Computed values

PBEsol + Landauer transport predicts that the Σ11 (332)[1-10] symmetric tilt grain boundary in CsCl-type NiAl (remark: the same calculation in r2SCAN missed its lab check on pure metals' clean boundaries) has a specific resistance of 0.774 fΩ m², a mean electron reflection probability of 45.4 % and a Landauer conductance per area of 0.5866 ×10¹⁵ S/m². r2SCAN gives argon trapped by the titanium vacancy in NTi (#225) (remark: not checked against measurements; the small cell strains the interstitial, raising its energy) a log10 of the vacancies per host atom needed to trap half of the Ar (100 °C) of -87.8, a log10 of the vacancies per host atom needed to trap half of the Ar (400 °C) of -48.1 and a log10 of the vacancies per host atom needed to trap half of the Ar (800 °C) of -29.7. RPBE on rescaled r²SCAN geometries gives a free-standing 0.76 nm thick (110) film of Cu (Fm-3m) (6 atomic layers, with 5.5 F atoms/nm² adsorbed in an ordered layer on the top face, 300 K, current along [1-10]) (remark: not checked against measurements) a ballistic conductance per width of 8.19 G₀/nm, a ballistic conductance per cross-sectional area of 0.814 ×10¹⁵ S/m², a ratio to the bulk's ballistic conductance per area of 0.728, a ratio to the bulk's conductivity (at the same constant relaxation time) of 0.549 and a ratio to the clean film's ballistic conductance (along the same crystal direction) of 0.657. optB88-vdW//r²SCAN+rVV10 predicts that the reaction Hf(MeCp)2Me(OMe) → C14H19HfO* + H* (by C-H scission; Hf(MeCp)2Me(OMe) = methoxo(methyl)bis(methylcyclopentadienyl)hafnium) at a full inhibitor layer of (dimethylamino)trimethylsilane (bound by SiMe3(NMe2) → SiC5H14N* + ½ H2; 1.9 per nm²) on bare Ru(0001) (1.57 nm² cell) (remark: not checked against measurements; the inhibitors move aside, over an unknown barrier) has a reaction energy (from the separated reactants to the adsorbed products) of -0.10 eV. r²SCAN-D4//ωB97X-D3(BJ) predicts that cleavage of the LaCl(NCO)–Cl bond in gas-phase LaCl2(NCO) (remark: not checked against measurements) has a bond dissociation energy at 0 K of 5.28 eV. one-shot HSE06 on r²SCAN+rVV10 orbitals and geometries gives a free-standing (111)-cut slab of CaF₂-type CeO2 (Fm-3m) containing 5 cation planes (with 3 H2O taken up on each face per 51 Å² cell) (remark: not checked against measurements; sensitive to the arrangement of H) a change in ionisation energy from the bare film (from the bulk band edge, mean of both faces) of -0.26 eV. r²SCAN with spin–orbit coupling gives IrSn4 (#68) (r2SCAN structure, axes c < a < b) a ballistic conductance per area (across the (111) plane) of 0.371 ×10¹⁵ S/m². HSE06 predicts that polar orthorhombic (Pca21) HfO2 with In on 12.5% of the cation sites and Ta on 12.5% of the cation sites (stress-free, one quasi-random Hf24In4Ta4O64 cell) (remark: not checked against measurements) has a calculated band gap (counting any defect levels) of 5.33 eV. r²SCAN with semicore states predicts that a Zn atom (bonded to 4 O at 1.91 to 2.05 Å) in amorphous InGaZnO4 of low density (5.53 g/cm³) (defect-free, quenched sample 7) (remark: such values missed their lab check; a learned potential made the glass) has a quadrupole coupling C_Q of ⁶⁷Zn of 21.2 MHz. r2SCAN gives t-phase HfO2 (space group P42/nmc) with 6.25 cation% La and 3.12 cation% Mo (stress-free, one quasi-random Hf29La2MoO64 cell) (remark: not checked against measurements; the tetragonal cell is distorted, and is tetragonal only on average) a shortest edge of the pseudocubic cell of 5.115 Å, a middle edge of the pseudocubic cell of 5.127 Å and a longest edge of the pseudocubic cell of 5.229 Å. RPBE//rev-vdW-DF2 predicts that RhSi(001) surface (#62) (outer planes as cut: Rh/Rh/Si/Si at depths of 0.0/0.6/1.5/2.3 Å, axes: 5.6 × 3.1 × 6.4 Å) (remark: not checked against measurements) has a surface energy (at mid-range chemical potentials) of 2.38 J/m². RPBE on r²SCAN+rVV10 geometries predicts that one Li atom on a suspended graphene membrane with two adjacent carbon atoms missing (remark: the same calculation in r2SCAN+rVV10 missed its lab check) has a binding energy (at its deepest site, against the free atom, positive if bound) of 2.04 eV, an energy relative to the free atom (at the transition state for passing through) of -0.53 eV, an energy relative to an adatom on the pristine sheet (at its deepest site) of -1.01 eV and an energy relative to an adatom on the pristine sheet (at the transition state for passing through) of 0.50 eV. r2SCAN predicts that Al,Ti-codoped polar orthorhombic (Pca2_1) Hf0.5Zr0.5O2 with Al on 12.5% and Ti on 6.25% of the cation sites and compensating vacancies on 3.12% of the O sites (stress-free, one quasi-random Hf13Zr13Al4Ti2O62 cell) (remark: not checked against measurements; the polar phase is strongly distorted; a more distorted form of the stress-free polar phase is lower; uncertain, as one strain is very soft) has a Hill bulk modulus of 129 GPa and a Hill shear modulus of 68 GPa. transition-state theory on r²SCAN+rVV10 gives the reaction [C6H6N]* + MoO2Cl2 → Cl* + [C6H6N]MoO2Cl at a full inhibitor layer of aniline (bound by aniline + OH* → C6H6N* + H2O; 4.5 per nm²) on amorphous Al2O3 surface bearing 7.2 OH groups per nm² (1.11 nm² cell, gas at 10 Pa) (remark: not checked against measurements; from a constrained structure, not a true saddle; one patch of a glass that a learned potential made; the constraint may raise the top; the slab has a lower form; with estimated vibrations) a log10 of the net rate per site in s⁻¹, ignoring competing reactions (250 °C) of -11.2, a log10 of the net rate per site in s⁻¹, ignoring competing reactions (400 °C) of -8.8 and a log10 of the net rate per site in s⁻¹, ignoring competing reactions (550 °C) of -7.2. PBEsol on r²SCAN+rVV10 geometries predicts that a free-standing β-Ga2O3 (100) slab (C2/m phase) with 4 cation layers (indexed on a 12.2 × 3.0 × 5.8 Å cell, bare) (remark: not checked against measurements) has a surface energy (mean of both faces) of 0.58 J/m², an energy relative to the bulk β (C2/m) phase of 161.5 meV per cation and a magnitude of the difference between its faces' vacuum levels of 0.01 eV. PBE0-D3(BJ)//ωB97X-D3(BJ) gives gas-phase Se(OH)2 fragmentation yielding Se(OH) and OH (remark: not checked against measurements) a bond dissociation energy at 0 K of 2.80 eV. r²SCAN+rVV10 predicts that the reaction O-H* + InMe3 → O-InMe2* + CH4 (first ligand exchange) on hydroxylated monoclinic HfO2(001), with 7.6 bridging OH per nm² (1.06 nm² cell) (remark: charges from the smooth valence density) has a Bader charge of the reacting H atom at the transition state of 0.47 e, a Bader charge of the reacting In atom at the transition state of 1.41 e and a Bader charge of the reacting C atom at the transition state of -0.39 e. ωB97M-V/SMD//B3LYP-D4 with 12 explicit outer waters predicts that the reaction [Hf(OH)4(H2O)2] + C3H4O4 ⇌ [Hf(C3H2O4)(OH)2(H2O)4] in aqueous solution (ligand, in any protonation state: malonate) (remark: not checked against measurements, and ωB97M-V/SMD's mean absolute error on binding constants is 1.8 log units) has a log10 of the equilibrium constant at 25 °C of 9.8 and a standard Gibbs energy of reaction at 25 °C of -55.9 kJ/mol. PBE0-D3(BJ) on r²SCAN+rVV10 geometries gives the reaction Si-H + CH3OH → Si-OCH3 + H2 of one molecule with one Si-H bond in amorphous hydrogenated silicon carbonitride (a-SiCN:H) containing 39 at.% hydrogen (Si36N22C28H54 model) (at one 1.49 Å bond picked as typical, with the attacked Si bonded to 2 H and 2 C, and the leaving H to 1 Si) (remark: the glass is a bond-switching model) a calculated gap of the cell at Γ (before the molecule comes) of 5.46 eV, a calculated gap of the cell at Γ (with the molecule beside it, before it reacts) of 5.48 eV, a calculated gap of the cell at Γ (at the transition state) of 5.45 eV and a calculated gap of the cell at Γ (in the product) of 5.46 eV. HSE06 on r²SCAN geometries predicts that a Ga atom (bonded to 5 O; to 4 O without the defect; 2.48 Å from the defect) at interstitial H (charge +1; as a hydroxyl; nearest metals Ga at 2.4 Å, Ga at 2.5 Å, Zn at 2.8 Å, Zn at 2.9 Å and Zn at 3.3 Å) in amorphous Ga-Zn oxide (Ga:Zn = 2:1) (remark: such values missed their lab check; a learned potential made the glass; includes a lasting rearrangement of the glass) has a quadrupole coupling C_Q of ⁷¹Ga of -24.5 MHz. DD-PBE0 on HSE06 geometries gives the N-vacancy pair (NAs–VAs) in cubic AsGa (charge 0, spin 1/2, about C1 symmetry, nucleus: Ga with 1 N at 2.04 Å and 3 As at 2.49 to 2.50 Å, 3.41 Å from the atom with the most spin) (remark: this charge is never the stable one) a net spin on the atom (in its Voronoi cell) of 0.016 electrons. PBEsol on r²SCAN+rVV10 geometries gives a wurtzite Al0.67Sc0.33N(0001) capacitor with short-circuited Pt(111) electrodes (8 cation planes thick, ordered alloy with zigzag chains of the rarer cation, fcc Pt strained to fit the film, single domain, with 1 N added for each outermost cation at its top interface) (remark: not checked against measurements; an interface reacted; such voltages were far off in lab checks, mostly with the wrong sign) a built-in voltage (top electron barrier minus bottom, at zero displacement field) of 0.04 V. harmonic transition-state theory on optB88-vdW//rev-vdW-DF2 predicts that the bond scission of adsorbed SiHCl3 that gives SiHCl2* and Cl* on nickel (111) (remark: the same calculation in rev-vdW-DF2 missed its lab check on barriers; it probably has a faster way to split; the saddle is mainly another motion than the bond's breaking) has a log10 of the forward rate constant in s⁻¹ (200 °C) of 8.6, a log10 of the forward rate constant in s⁻¹ (300 °C) of 9.3, a log10 of the forward rate constant in s⁻¹ (400 °C) of 9.7, a log10 of the backward rate constant in s⁻¹ (300 °C, per site at unit coverages) of -1.8 and a log10 of the reaction probability per collision from the gas (300 °C) of -2.1. LAK on r²SCAN geometries gives the P63mc phase of GaN incorporating 1.2×10²¹ Mg atoms per cm³ in place of 2.78% of its Ga atoms (periodic array of neutral dopants, at the undoped r2SCAN lattice, no spin-orbit coupling) (remark: the same calculation in HSE06 missed its lab check) a calculated change in the band gap (undoped host with as many holes in jellium) of 0.027 eV, a rise of the absorption edge (undoped host with as many holes in jellium) of 0.298 eV, an optical effective mass (undoped host with as many holes in jellium) of 1.47 m_e and a unscreened plasma energy (undoped host with as many holes in jellium) of 1.07 eV.